First-principles data

HSE06+D3(BJ) run on Ge3H10Cl2N2O4 (space group No. 2) finished: E_form = -0.1 eV/atom
HSE06+D3(BJ) run on Zr3S3Se2Te (space group No. 156), +0.8% equibiaxial strain in (0001) finished: density of states within about 0.2 eV of the Fermi energy = 0.132 states/eV per atom
HISS run on K3Rb3H4Cl2 (space group C2) (remark: without LO-TO splitting) finished: highest phonon wavenumber at q = 0 (without LO–TO splitting) = 659 cm-1
HSE06 run on Mn2Pd4InBi (space group R-3m) (remark: doubtful: it includes the strain energy of another functional's geometry) finished: E_form = -0.6 eV/atom
r²SCAN run on MgRh4Ga3 (space group No. 166), at p = 8 GPa finished: density of states within about 0.2 eV of the Fermi energy = 0.174 states/eV per atom
B3LYP run on α-tungsten(VI) oxide (space group No. 130), +1.2% [100] uniaxial strain finished: calculated Eg^dir = 2.078 eV [experiment: unstrained WO3 (P21/c): smallest direct gap 3.5 eV (direct optical gap, photoelectrochemical)]
optPBE-vdW run on YCrFeCoC (space group No. 47), -1.5% equibiaxial strain in (001) finished: density of states within about 0.2 eV of the Fermi energy = 0.835 states/eV per atom, spin polarization P close to the Fermi level = -17.50 %, largest on-site spin moment = 1.337 Bohr magnetons
PBEsol+DMFT run on FeCo3Pd3 (space group Imm2) finished: maximum PM-phase persistent d-shell moment = 2.594 Bohr magnetons, maximum instantaneous local moment of a d shell = 2.815 Bohr magnetons
SevenNet-l3i5 (machine-learned potential) run on BaTiS4 (space group No. 15) finished: E_form = -1.3 eV/atom
r²SCAN run on La2CuAu3Pb4 (space group No. 115), same cell size and shape as La2CuAu3Sn4 finished: average distance from each atom to its closest neighbor = 2.846 Å, mean first-shell distance ⟨R⟩ for the Pb site = 2.738 Å
PBE0 run on diphosphorus trisulfide (space group No. 14), same cell size and shape as As2S3 finished: calculated bandgap = 3.7 eV
PBEsol run on YScIn2N4 (space group No. 160), +3% equibiaxial strain in (0001) finished: volume per atom = 13 Å³/atom
HSE06+BSE run on Tl2ZnF4 (space group I4/mmm), +2% biaxial strain in the (001) plane finished: optical transition energy (median) = 6.625 eV
LDA run on RbTlAu2I4 (space group No. 23) (remark: doubtful: it includes the strain energy of another functional's geometry) finished: E_form = -0.7 eV/atom
r²SCAN run on yttrium dodecaboride (space group No. 225) finished: Poisson's ratio (Voigt–Reuss–Hill average) = 0.135, longitudinal acoustic velocity (polycrystalline average) = 12.16 km s⁻¹, shear sound speed (polycrystalline) = 7.896 km s⁻¹, Debye characteristic temperature from elastic data = 1285 K [experiment: Debye temperature 1064 K]
r²SCAN run on YRuPO (space group No. 129), -1% equibiaxial strain in (001) finished: volume per atom = 15 Å³/atom
LDA run on CoNiAl3 (space group Imm2), +0.5% biaxial strain in the (100) plane finished: density of states within about 0.2 eV of the Fermi energy = 0.633 states/eV per atom
r²SCAN run on MoPtGa (space group No. 65), +2% [100] uniaxial strain finished: d_max from Mo to its first coordination shell = 2.922 Å, average Poisson strain = -0.899 %
HSE06 run on RhPt5Ni4 (space group No. 123) finished: calculated bandgap = 0.0 eV
GFN1-xTB (tight binding) run on HfTi7O16 (space group P1), -2% uniaxial strain along [001] finished: directionally averaged hole effective mass (harmonic mean) = 2.744 m₀, total energy per atom referenced to zero strain = 2.040 meV/atom, uniaxial normal stress (compression negative) = -3.300 GPa
r²SCAN run on pyrite-type silicon diphosphide (space group No. 205) finished: E_form = -0.1 eV/atom
MACE-MPA-0 (machine-learned potential) run on MgAg2GeSe4 (space group No. 39) finished: Γ-point frequency of the computational cell's topmost phonon branch = 260.3 cm-1, total-energy difference E − E(ordered I-42m) = 65.22 meV/atom
SevenNet-0 (machine-learned potential) run on Sc2NiAg (space group No. 123) finished: bulk modulus = 84 GPa
PBEsol run on rock-salt GeSe (space group Fm-3m) finished: E_form = -0.2 eV/atom [experiment: GeSe (Pnma): formation enthalpy -50.3 kJ/mol (298.15 K)]
r²SCAN run on LiYbAu2P2 (space group No. 164) (remark: doubtful: two programs disagree under PBEsol) finished: density of states within about 0.2 eV of the Fermi energy = 1.735 states/eV per atom
r²SCAN run on Y2FeC2 (space group No. 12), +1.5% equibiaxial strain in (001) finished: density of states within about 0.2 eV of the Fermi energy = 0.540 states/eV per atom, spin polarization P close to the Fermi level = -3.89 %, largest on-site spin moment = 1.359 Bohr magnetons
rev-vdW-DF2 run on In2Se5 (space group Cc), -1% uniaxial strain along [100] finished: volume per atom = 27 Å³/atom
PBEsol+U run on LaCrCl2F4 (space group No. 139), alternating spin-up and spin-down (001) planes finished: largest on-site spin moment = 2.888 Bohr magnetons
PBEsol run on Cs3Cl2Br (space group No. 187), +1.6% [0001] uniaxial strain (remark: without LO-TO splitting) finished: highest phonon wavenumber at q = 0 (without LO–TO splitting) = 144 cm-1
PBEsol run on FeCr2S4 (space group Fd-3m), +1% uniaxial strain along [001] finished: magnetic moment = 0.3 μB per atom [experiment: unstrained FeCr2S4 (spinel, Fd-3m): saturation moment per atom 0.214 μB]
rVV10 run on C16H14IN3S2 (space group No. 1) (remark: doubtful: the cell isn't fully relaxed) finished: volume per atom = 11 Å³/atom
HSE06 run on MgLa2C2 (space group No. 139) finished: calculated bandgap = 0.0 eV